Computed values

[r²SCAN+rVV10] MeOH adsorbed on Si(100)-(2×1), with one Br on each dimer atom, molecular adsorption, coverage 0.85 nm⁻²: E_def(surface) = 0.00 eV, adsorbate strain energy (distortion/interaction analysis) = 0.00 eV, E_int between the deformed adsorbate and surface = -0.27 eV, non-local dispersion part of the adsorption energy = -0.12 eV, ΔZPVE upon adsorption = 0.03 eV, highest-frequency harmonic mode of the adsorbate = 3770 cm-1
[r²SCAN + T-matrix and Boltzmann transport] zincite (zinc(II) oxide), molybdenum dopant on a zinc site, 1 × 10^20 defects per cm^3, each with charge +2 and 2 unpaired electrons, no phonon scattering by free carriers (remark: this method missed its lab check on dopants that give free carriers; the defect's scattering is probably a little low; leaves out scattering by the defect's spin or reorientation; the longest shear waves are probably too slow; rough, as an atom is too loosely held to be harmonic; its structure depends on the supercell's size): average inverse phonon lifetime due to defects at 0.5 THz = 0.27 ns⁻¹, average inverse phonon lifetime due to defects at 1 THz = 14 ns⁻¹
[LAK ΔSCF on r²SCAN geometries] orthorhombic-phase Hf0.5Zr0.5O2 layer contacted on both sides by W(001), with oxygen added at 6.0 atoms nm⁻², O atom (bonded to 2 W at 2.02 to 2.12 Å, 1 Zr at 2.17 Å and 1 La at 2.49 Å; bonded to the added La; 1.4 Å outside the electrode's outer plane that the polarization points towards) at La on Zr's site (2.7 Å into the orthorhombic Hf0.5Zr0.5O2 from the electrode's outer plane that the polarization points towards) in a stack (remark: atoms' shifts narrowly missed their lab check; one small model of the interface; the stack has a lower, rebuilt form; includes a wider rearrangement of the stack): EB(O 1s, with defect) − EB(O 1s, same atom without defect) = -0.43 eV
[r²SCAN on r²SCAN+rVV10 geometries] Wulff-shaped particle of θ (C2/m) Al2O3, Δμ_H2O = -1.0 eV relative to a free H2O molecule at 0 K, bulk and surface energies only (remark: the same calculation in r2SCAN+rVV10 missed its lab check): equivalent sphere diameter below which it is more stable than the α (corundum, R-3c) phase (at that phase's density) = 2.3 nm
[ωB97X-D3(BJ)] product adduct in the gas-phase ligand-exchange reaction of InCl3 with BBr3 to give InBrCl2 and BBr2Cl, spin multiplicity 1: B–Cl distance (bond formed in the reaction) = 1.71 Å, bond order (Mayer) of the B–Cl bond formed on going from reactants to products = 1.42
[r2SCAN] molybdenum hemicarbide (Pbcn), interstitial chromium (remark: not checked against measurements): solution energy of Cr relative to bulk Cr = 4.48 eV
[harmonic transition-state theory on RPBE//rev-vdW-DF2] decomposition of Al(CH3)2Cl* to Al(CH3)2* + Cl* on Al/Co-terminated CoAl(110) preloaded with 6.6 Cl/nm², supercell area of 0.91 nm² (remark: the program warned about an electronic state; the layer rearranges into a higher form than its reference, and a lower one may exist; any barrier to entering the layer is left out; no saddle, and the path may rise further; may be too fast, as any rise to the separated fragments isn't counted): base-10 logarithm of the reaction probability per incident gas molecule at 300 °C, if not blocked by the layer = -21.4
[LAK with a full core hole on r²SCAN geometries] amorphous In-Ga-Zn oxide (In:Ga:Zn = 5:1:6), O atom (neighbours Zn at 1.95 Å (which has 4 O), Zn at 1.98 Å (4 O), In at 2.13 Å (5 O), Zn at 2.21 Å (4 O); 2.35 Å from the defect) at an O vacancy (charge +2; the missing O was bonded to 2 In and 2 Zn; nearest metals In at 2.2 Å, Zn at 2.5 Å, Zn at 2.5 Å, Zn at 2.9 Å and Zn at 3.2 Å), 1 eV broadening, energy scale calibrated to ZnO's measured peak (remark: not checked against measurements; a learned potential made the glass; includes a lasting rearrangement of the glass): cross section at the 1st of 2 maxima in the O K-edge NEXAFS spectrum = 1.37 Mb, O K-edge absorption cross section at the 2nd of 2 peaks = 0.48 Mb
[HSE06 on r²SCAN geometries] amorphous In-Zn-O with In:Zn = 1:5, Zn atom (neighbours O at 1.85, 1.88 and 1.89 Å; nearest metal Zn at 2.88 Å; 2.35 Å from the defect) at an O vacancy (charge +2; the missing O was bonded to 1 In and 2 Zn; nearest metals In at 2.1 Å, Zn at 2.3 Å, Zn at 2.4 Å, Zn at 3.1 Å and Zn at 3.1 Å) (remark: such values missed their lab check; a learned potential made the glass): ⁶⁷Zn NMR quadrupolar coupling parameter C_Q = 59.4 MHz, electric-field-gradient (EFG) asymmetry η = 0.21
[r²SCAN on r²SCAN+rVV10 geometries] bare Co(0001), O atom (bonded to C, and to Co of the surface; one of 2 alike) of intact adsorbed CoCp(CO)2, coverage 1.19 per nm²: O Bader charge (ground state) = -1.15 e, Bader charge of O with the core hole (hole charge included) = -0.77 e, gain in QTAIM electron population of the adsorbate due to the core hole (exaggerates the charge transfer) = 0.86
[RPBE//r²SCAN+rVV10] hydroxylated β-Ga2O3(010), with 5.8 terminal OH and 5.8 bridging OH per nm², reaction O-ZnCl* + H2O → O-Zn(OH)* + HCl (co-reactant's ligand exchange; following O-H* + ZnCl2 → O-ZnCl* + HCl; the grafted Zn is bonded to one O and two OH of the surface), 1.37 nm² cell (remark: not checked against measurements; the reference surface relaxed to a lower form): binding energy before reaction (negative if bound) = -0.13 eV, overall reaction energy, from separated reactants to separated products = 1.00 eV, energy of the separated products relative to the separated reactants, at the best site found = 0.78 eV, energy of reaction from isolated reactants to adsorbed products, before any product desorbs = 1.04 eV, desorption energy of the gas-phase product = -0.04 eV
[optB88-vdW on rev-vdW-DF2 geometries] pristine Pt(111), ordered monolayer of the carboxylic acid C12H24O3 (R-COOH → RCOO* + ½ H2, R = 11-hydroxyundecyl), 2-molecule cell, 4.28 molecules/nm² (remark: not checked against measurements): grafting energy per molecule from the vapour onto the ungrafted surface (favourable when negative) = -1.63 eV
[r2SCAN] a-In–Ga–Zn–O with cation ratio In:Ga:Zn = 5:1:3, O atom (bonded to 3 In and 1 Zn; 3.73 Å from the defect) at interstitial H (charge -1; as H on metal; nearest metals Zn at 1.7 Å, In at 1.9 Å, Zn at 2.6 Å, In at 3.2 Å and In at 3.3 Å) (remark: such values missed their lab check; a learned potential made the glass; usually not the lowest form at this charge; includes a lasting rearrangement of the glass; the sign means little, as η is near 1): ¹⁷O quadrupolar coupling constant C_Q = -2.76 MHz, electric-field-gradient (EFG) asymmetry η = 0.91
[r²SCAN+rVV10] bare Ir(111) surface, band of the antisymmetric Mo-F stretch of F bonded to Mo (the lower in wavenumber of 2 such; one mode per cell) at the reacting site after the step MoF6 → MoF5* + F*, 1.0 nm² surface cell (remark: not checked against measurements; the product may have lower forms): IR band intensity per simulation cell (electric field along the surface normal) = 0.0 km/mol
[PBEsol] RP-phase Sr5Ti4O13 with 2 Ba_Sr per 2 f.u., lowest arrangement found, stress-free, space group Cc (remark: not checked against measurements): lowest Γ-point optical phonon frequency (44-atom cell, no LO-TO splitting) = 43 cm-1, highest optic-mode wavenumber at the Brillouin-zone centre (cell of 44 atoms, LO–TO splitting omitted) = 812 cm-1
[PBEsol (partly with r²SCAN force constants) + T-matrix and Boltzmann transport] zinc-blende gallium(III) arsenide (F-43m), interstitial chromium, 1 × 10^20 defects per cm^3, each with charge +1 and 5 unpaired electrons, no phonon scattering by free carriers (remark: the same calculation in r2SCAN missed its lab check on dopants that give free carriers; the defect's scattering is probably a little low; leaves out scattering by the defect's spin or reorientation): κph at T = 200 K = 30.7 W/(m K), κph at T = 400 K = 16.9 W/(m K), κph at T = 600 K = 11.7 W/(m K)
[r²SCAN+rVV10] a-HfO2 surface at a coverage of 6.7 OH/nm², band of the O-H stretch of OH bonded to two Hf (the higher in wavenumber of 2 such; one mode per cell) at the reacting site before the step O-H* + O-HfCl3* → (O)2HfCl2* + HCl (earlier: HfCl4 binds at O-H and loses Cl as HCl), 1.2 nm² surface cell (remark: not checked against measurements; one small patch, and a learned potential made the glass): IR band intensity per simulation cell (electric field along the surface normal) = 22 km/mol
[r2SCAN] amorphous In-Ga oxide (In:Ga = 2:1), In atom (bonded to 6 O; to 5 O without the defect; 3.57 Å from the defect) at an O vacancy with one H 2.8 Å away (charge -1; as H on metal; the missing O was bonded to 2 In and 2 Ga; the metals nearest to the vacant site are In at 1.8 Å, Ga at 1.9 Å, In at 2.2 Å, Ga at 2.5 Å and Ga at 3.6 Å) (remark: not checked against measurements; a learned potential made the glass; metals trap two of the electrons, and in HSE06 such forms are almost never as stable as charge +1; includes a lasting rearrangement of the glass; without the cell's charged background, about 0.2 eV higher per unit of positive charge; with the core hole its sign may differ): initial-state contribution to the In 1s binding energy shift from the average over In atoms in the defect-free film = -0.32 eV, In 1s binding energy shift in the initial-state approximation, relative to the same atom without the defect = -0.08 eV
[optB88-vdW on rev-vdW-DF2 geometries] unpassivated (110) face of rutile-structured SnO2, ordered monolayer of the carboxylic acid C12H25NO2 (R-COOH → RCOO* + H*, R = 11-aminoundecyl, H* on a surface anion), 2-molecule cell, 3.11 molecules/nm² (remark: not checked against measurements; sensitive to the slab's thickness): grafting energy per molecule from the vapour onto the ungrafted surface (favourable when negative) = -3.71 eV
[DD-PBE0 on HSE06 geometries] 3C-gallium(III) phosphide, silicon dopant on a phosphorus site, charge 0, spin 1/2, about Cs symmetry, nucleus: P with 4 Ga at 2.35 to 2.38 Å, 3.84 Å from the atom with the most spin (remark: probably depends on the cell's size; sensitive to the k-mesh): net unpaired spin inside the atomic Voronoi polyhedron = 0.026 electrons
[r2SCAN] titanium monosilicide (Pnma), calcium dopant on a titanium site (remark: not checked against measurements): solution energy of Ca relative to bulk Ca and bulk Ti = 2.50 eV
[r²SCAN+rVV10] rutile TiO2 with 1 Er for Ti and 1 interstitial H in 16 formula units, lowest arrangement found, stress-free, space group P1, the ideal rutile cell's axes a ≤ b (remark: not checked against measurements; the rutile cell can't hold a distortion that may lower it; undoped rutile TiO2 comes out much too soft; includes local shifts around the defects): polar displacement parallel to a averaged over titanium sites = 0.021 Å, average polar shift of Ti in the b direction = 0.014 Å, average polar displacement of Ti along c = 0.023 Å
[HSE06] anatase titania, zinc dopant on a titanium site, total spin moment of 2 μB in the +2 charge state and 1 μB in the +1 charge state (remark: the same atoms are lower as another defect; the carrier changes its orbital on the way; the host also self-traps holes; such barriers missed their lab check, and real ones can be far lower): Marcus barrier height for hole trapping at the defect with charge +1 = 0.06 eV
[r2SCAN] zirconium disilicide (Cmcm), zinc dopant on a zirconium site (remark: not checked against measurements): solution energy of Zn relative to bulk Zn and bulk Zr = 4.23 eV
[HSE06] C interstitial near the interface of SiO2 on the (0001) and (000-1) faces of 4H-SiC, model 3, 1.3 Å into a-SiO2 from interface 1 (Si-face 4H-SiC(0001)/SiO2), coordinated by 1 O and 1 Si in charge state +2, by 1 O and 2 Si in charge state -2 (remark: one site in one model; includes a wider rearrangement of the stack; this method missed its lab check): Et − Ev (+1/0), 4H-SiC = 0.36 eV, depth of the +1/0 charge transition level below the conduction band edge of 4H-SiC = 2.78 eV, ε(+1/0) − E_VBM, a-SiO2 = 2.92 eV, energy from the +1/0 transition level up to the amorphous SiO2 CBM = 4.55 eV, Et − Ev (0/-1), 4H-SiC = 2.98 eV, depth of the 0/-1 charge transition level below the conduction band edge of 4H-SiC = 0.16 eV
[DD-PBE0 on HSE06 geometries] bixbyite indium sesquioxide, silicon dopant on an indium site complexed with a zinc dopant on an indium site, charge +1, spin 1/2, on the In site with 6 O at a mean 2.19 Å and the In site with 6 O at a mean 2.19 Å, about C1 symmetry, nucleus: Si with 4 O at 1.65 to 1.68 Å, part of the defect, 2.63 Å from the atom with the most spin (remark: a lower, rearranged state exists): net unpaired spin inside the atomic Voronoi polyhedron = -0.009 electrons
[CCSD(T)//ωB97X-D3(BJ)] gaseous SbCl2(OiPr), name: dichloro(isopropoxo)antimony (remark: not checked against measurements): first vertical ionization energy = 10.49 eV, EA_ad = 1.41 eV, E(neutral) − E(anion) at the anion's equilibrium geometry = 3.26 eV
[r²SCAN on HSE06 geometries] tetragonal SrTiO3 (I4/mcm), Ru on Ti's site, charge +1, spin 3/2, about C1 symmetry, nucleus: O with 1 Ru at 1.94 Å, 1 Ti at 2.01 Å and 2 Sr at 2.67 to 2.74 Å, 1.94 Å from the atom with the most spin (remark: some of the distortion may be the host's own; in a test radical the isotropic part was over 25% off the all-electron value): isotropic ¹⁷O hyperfine constant A_iso = -5.00 MHz, electron–nuclear dipolar coupling constant T for ¹⁷O (A∥ = A_iso + 2T) = 3.63 MHz
[RPBE on PBEsol geometries] aluminium (Fm-3m), substitutional Fe (Al site) at the 1/2⟨110⟩ dislocation of 60° character, slip vector 1/2⟨110⟩ on (111), line sense along ⟨110⟩, one defect per 8.5 Å of dislocation length (remark: the same calculation in r2SCAN missed its lab check): defect–dislocation binding energy, positive for attraction = 0.31 eV
[RPBE on r²SCAN geometries] titanium diboride (P6/mmm), vacancy-mediated gallium diffusion, on the Ti sublattice, in a pair with one Ti vacancy (remark: not checked against measurements; may not be converged with the cell's size): solute–vacancy binding energy (positive = attractive) = 0.19 eV
[ωB97M-V/SMD//B3LYP-D4] Si-O scission by H3PO4(aq) in SiF3-OZr(OH)3 (Zr silicate cluster), with 3 extra explicit water molecules and 1 M etchant, via an associative route (remark: this method missed its lab check; rough, as its top isn't a saddle; the metal has fewer neighbors than in many solids, so may react far more easily than its film; the metal may hold too few waters; forms with a further bridge, which can be much lower, were left out): gas-phase electronic contribution to ΔG‡ at 25 °C = -56.1 kJ/mol, ΔΔG‡_solv (continuum model, 25 °C) = 115.5 kJ/mol, contribution of the zero-point energy change to the free energy of activation at 25 °C = -2.9 kJ/mol, ΔH‡_thermal (25 °C, excl. ZPE) = 1.5 kJ/mol, entropic contribution (−TΔS‡) to the Gibbs free energy of activation at 25 °C = -2.2 kJ/mol
[RPBE//rev-vdW-DF2] CHOH on (CH3)3CN-precovered Mo(110) (1.7 (CH3)3CN/nm²), supercell area of 1.75 nm² (remark: the same calculation in rev-vdW-DF2 missed its lab check on clean surfaces): ΔE_form with CH4, H2O and H2 gases as the energy reference = 1.72 eV